First-principles data

We ran HSEsol on the (110) surface of VW<sub>3</sub>Cr<sub>4</sub> intermetallic in P4/mmm (10.5 Å thick layer) and found that its electronic DOS in a window of about ±0.2 eV centered on the Fermi energy is 0.565 states/eV per atom.
We ran HSEsol on the (100) surface of TaNb<sub>6</sub>Mo<sub>2</sub> intermetallic in C2/m (14.6 Å thick layer) and found that its calculated bandgap is 0.00 eV.
We ran HSE on S-site P in SnPbLi<sub>2</sub>S<sub>2</sub>Se<sub>2</sub> in C2 (1 out of 8) and found that its calculated maximum bandgap in the neighbourhood of the Fermi energy is 1.331 eV, its calculated energy separation between the highest filled and lowest empty states is 0.831 eV, its cell spin magnetic moment is 1 Bohr magnetons and its largest atomic spin magnetic moment is 0.443 Bohr magnetons.
We ran GGA-PBEsol on a neutral Sn interstitial in Sn6Ge9Si in Cm (32-atom cell) (remark: doubtful: it relaxed to a cell whose proportions differ from the given one's by over 8%) and found that its electronic DOS in a window of about ±0.4 eV centered on the Fermi energy is 0.177 states/eV per atom.
When the (110) surface of YSc4 in I4/mmm (4.7 Å film) is calculated with LDA, the electronic DOS in a window of about ±0.2 eV centered on the Fermi energy is 3.127 states/eV per atom.
When neutral Si on the Sn site in ordered Sn<sub>0.25</sub>Si<sub>0.75</sub> in Cm (supercell of 40 atoms) is calculated with r²SCAN, the calculated maximum bandgap in the neighbourhood of the Fermi energy is 0.425 eV and the calculated energy separation between the highest filled and lowest empty states is 0.425 eV.
When the (001) surface of Ti<sub>5</sub>VRh<sub>6</sub> intermetallic in Immm (12.1 Å thick layer) is calculated with BEEF-vdW (remark: doubtful: it includes the strain energy of another functional's geometry), the surface energy σ is 2.11 J/m².
We ran mBEEF on Cr-site Ga (4-fold site) in chromium carbide Cr<sub>23</sub>C<sub>6</sub> in Fm-3m (1 out of 23) and found that its electronic DOS in a window of about ±0.4 eV centered on the Fermi energy is 0.812 states/eV per atom.
When Pd-site Lu (site 1 of 2) in TiAl3-type InPd<sub>3</sub> in I4/mmm (Lu doping level: 4.17%) is calculated with r²SCAN, the unit cell dimension a is 4.146 angstrom, the c-axis lattice parameter is 7.565 angstrom, the mean distance between the dopant and its 12 nearest neighbours is 2.881 angstrom and the relative variation of the volume per atom is 1.684 %.
When a neutral O interstitial in FeRbO<sub>6</sub>I in P312 (supercell of 27 atoms) is calculated with GGA-PBEsol, the cell spin magnetic moment is 8 Bohr magnetons and the largest atomic spin magnetic moment is 1.701 Bohr magnetons.
We ran optB88-vdW on the (010) surface of Sr<sub>2</sub>AgZn intermetallic in Amm2 (4.5 Å thick layer) and found that its electronic DOS in a window of about ±0.2 eV centered on the Fermi energy is 0.547 states/eV per atom.
We ran GGA-PBEsol on Sb-site Sn in Ag<sub>3</sub>SbTe<sub>4</sub> in Pmn2<sub>1</sub> (1 out of 4) and found that its substitutional energy is -0.74 eV.